Simulation summary

With vdW-DF-cx, we obtain for ordered NbBr2.5Cl1.5 [Cm, #8] a mixing energy relative to NbCl4 and NbBr4 in the C2/m structure of 13.01 meV/atom.